aluminum(III) oxide (space group C2/m); DFT-r2SCAN; shear modulus G 55.7 GPa; E-modulus 148 GPa; Poisson's ratio 0.33; density ρ 3.08 g cm⁻³; modulus of hydrostatic compression 141 GPa; universal elastic anisotropy index 3.8 [lab value: density 3.56 g/cm³ (θ, monoclinic); Al2O3 (phase not stated): shear modulus 162 GPa, Young's modulus 400 GPa (platelets), Poisson's ratio 0.23 (ceramic, 99.5% purity), bulk modulus 254 GPa (approximate)]
Sc2HfPt3Ge3 (space group Amm2); DFT-r2SCAN; shear modulus G 66.8 GPa; E-modulus 177 GPa; Poisson's ratio 0.32; density ρ 11.7 g cm⁻³; modulus of hydrostatic compression 164 GPa; universal elastic anisotropy index 0.18
ZrNiPdZn (space group F-43m); DFT-r2SCAN; shear modulus G 29.1 GPa; E-modulus 82.3 GPa; Poisson's ratio 0.41; density ρ 8.81 g cm⁻³; modulus of hydrostatic compression 157 GPa; universal elastic anisotropy index 0.91
La2Au4GaGe3 (space group P-4m2); DFT-r2SCAN; shear modulus G 35.1 GPa; E-modulus 94.5 GPa; Poisson's ratio 0.35; density ρ 10.7 g cm⁻³; modulus of hydrostatic compression 102 GPa; universal elastic anisotropy index 0.40
ordered LaMg0.2Zn0.8 (space group P4/mmm); DFT-r2SCAN; shear modulus G 24.3 GPa; E-modulus 61.9 GPa; Poisson's ratio 0.27; density ρ 5.94 g cm⁻³; modulus of hydrostatic compression 44.9 GPa; universal elastic anisotropy index 1.2
RbLaS2 (space group R-3m); r2SCAN+rVV10; shear modulus G 24.4 GPa; E-modulus 61.3 GPa; Poisson's ratio 0.26; density ρ 3.95 g cm⁻³; modulus of hydrostatic compression 41.9 GPa; universal elastic anisotropy index 0.59
TaMoFe4 (space group P-3m1); DFT-r2SCAN; shear modulus G 105 GPa; E-modulus 267 GPa; Poisson's ratio 0.28; density ρ 10.4 g cm⁻³; modulus of hydrostatic compression 198 GPa; universal elastic anisotropy index 0.11
Cs3ScSb2 (space group Ibam); r2SCAN+rVV10; shear modulus G 6.4 GPa; E-modulus 16.7 GPa; Poisson's ratio 0.30; density ρ 4.09 g cm⁻³; modulus of hydrostatic compression 13.6 GPa; universal elastic anisotropy index 0.88
Ba3PtAs4 (space group Immm); r2SCAN+rVV10; shear modulus G 22.7 GPa; E-modulus 59.4 GPa; Poisson's ratio 0.31; density ρ 6.30 g cm⁻³; modulus of hydrostatic compression 51.9 GPa; universal elastic anisotropy index 0.44
SrMg9Al3 (space group C2/m); DFT-r2SCAN; shear modulus G 29.1 GPa; E-modulus 71.4 GPa; Poisson's ratio 0.23; density ρ 2.19 g cm⁻³; modulus of hydrostatic compression 43.9 GPa; universal elastic anisotropy index 0.12
Nb2Ru (space group P-3m1); DFT-r2SCAN; shear modulus G 94.6 GPa; E-modulus 249 GPa; Poisson's ratio 0.32; density ρ 9.71 g cm⁻³; modulus of hydrostatic compression 228 GPa; universal elastic anisotropy index 0.64
Ta5WAs2 (space group Immm); DFT-r2SCAN; shear modulus G 79.6 GPa; E-modulus 211 GPa; Poisson's ratio 0.32; density ρ 14.6 g cm⁻³; modulus of hydrostatic compression 195 GPa; universal elastic anisotropy index 0.30
Rh3IrB3 (space group R-3); DFT-r2SCAN; shear modulus G 71.1 GPa; E-modulus 195 GPa; Poisson's ratio 0.37; density ρ 11.5 g cm⁻³; modulus of hydrostatic compression 245 GPa; universal elastic anisotropy index 0.45
SmRu4B4 (space group I4_1/acd); DFT-r2SCAN; shear modulus G 117 GPa; E-modulus 304 GPa; Poisson's ratio 0.30; density ρ 9.43 g cm⁻³; modulus of hydrostatic compression 254 GPa; universal elastic anisotropy index 0.09
Sc2MnRh5B2 (space group P4/mbm); DFT-r2SCAN; shear modulus G 95.2 GPa; E-modulus 246 GPa; Poisson's ratio 0.29; density ρ 8.53 g cm⁻³; modulus of hydrostatic compression 199 GPa; universal elastic anisotropy index 0.05
NbRuRhPd (space group Pmmm); DFT-r2SCAN; shear modulus G 140 GPa; E-modulus 357 GPa; Poisson's ratio 0.27; density ρ 11.4 g cm⁻³; modulus of hydrostatic compression 261 GPa; universal elastic anisotropy index 0.50
Zr6RhBi2 (space group P-62m); DFT-r2SCAN; shear modulus G 61.1 GPa; E-modulus 156 GPa; Poisson's ratio 0.27; density ρ 8.73 g cm⁻³; modulus of hydrostatic compression 115 GPa; universal elastic anisotropy index 0.11
NiCu2 (space group P-3m1); DFT-r2SCAN; shear modulus G 73.4 GPa; E-modulus 194 GPa; Poisson's ratio 0.32; density ρ 9.31 g cm⁻³; modulus of hydrostatic compression 184 GPa; universal elastic anisotropy index 1.5
V6P2N (space group C2/m); DFT-r2SCAN; shear modulus G 120 GPa; E-modulus 305 GPa; Poisson's ratio 0.28; density ρ 5.97 g cm⁻³; modulus of hydrostatic compression 225 GPa; universal elastic anisotropy index 0.49
Sr3TiMo2O9 (space group C2); r2SCAN+U; shear modulus G 94.8 GPa; E-modulus 242 GPa; Poisson's ratio 0.28; density ρ 5.67 g cm⁻³; modulus of hydrostatic compression 180 GPa; universal elastic anisotropy index 0.27
Ba2AuZnN (space group P21/m); r2SCAN+rVV10; shear modulus G 10.6 GPa; E-modulus 28.2 GPa; Poisson's ratio 0.33; density ρ 7.07 g cm⁻³; modulus of hydrostatic compression 20.7 GPa; universal elastic anisotropy index 2.4
Ba5PdSe4 (space group I4/mmm); r2SCAN+rVV10; shear modulus G 22.0 GPa; E-modulus 55.6 GPa; Poisson's ratio 0.26; density ρ 5.18 g cm⁻³; modulus of hydrostatic compression 38.9 GPa; universal elastic anisotropy index 1.2
Mg3Pd4Sn (space group I4/mmm); DFT-r2SCAN; shear modulus G 34.4 GPa; E-modulus 93.6 GPa; Poisson's ratio 0.36; density ρ 7.88 g cm⁻³; modulus of hydrostatic compression 113 GPa; universal elastic anisotropy index 4.4
kermesite (antimony oxysulfide) (space group P-1); r2SCAN+rVV10; shear modulus G 20.0 GPa; E-modulus 47.4 GPa; Poisson's ratio 0.19; density ρ 4.83 g cm⁻³; modulus of hydrostatic compression 23.4 GPa; universal elastic anisotropy index 2.5 [lab value: density 4.5 g/cm³ (kermesite)]